Sn₂CO₆ (C2, No. 5) / PBEsol / CBM effective mass 0.30 m_e
silver bifluoride (AgHF₂) (R3̄m, No. 166) / PBE / CBM effective mass 0.58 m_e
InAl2P2As (P3m1), +2.25% shear strain between [1-100] and [11-20] / LDA / CBM effective mass 0.34 m_e
Pb5Se2Te3 (C2/m), -1% biaxial strain in the (001) plane / PBEsol / CBM effective mass 0.13 m_e
CuNa₂ClBr₂ (P3m1, No. 156) / LDA / CBM effective mass 0.29 m_e
GaN (P63/mmc) / MS2 / CBM effective mass 0.19 m_e [measured: GaN (phase not stated): electron mass 0.2 m_e (weighted average over directions)]
Pb₂TiSnO₆ (lead titanium tin oxide) (P4/mmm, No. 123) / PBEsol (remark: doubtful) / CBM effective mass 0.70 m_e
ordered W₀.₅Mo₀.₅S₀.₇₅Se₁.₂₅ (P3m1, No. 156), -2% (0001) biaxial strain / GFN1-xTB (tight binding) / CBM effective mass 0.94 m_e
ordered Sc₀.₄In₀.₂Al₀.₄N (I4/mmm, No. 139), uniaxial strain ε = +2% along [001] / PBEsol / CBM effective mass 0.26 m_e
Th2N2BrCl (P21/m), +3% biaxial strain in the (001) plane / r2SCAN / CBM effective mass 0.80 m_e
B2NP (R3m) / WC / CBM effective mass 0.40 m_e
rutile SnO2 (P42/mnm), -1.6% biaxial strain in the (001) plane / PBE+D3(BJ) / CBM effective mass 0.17 m_e [measured: unstrained SnO2 (P42/mnm): electron mass 0.3 m_e (density-of-states)]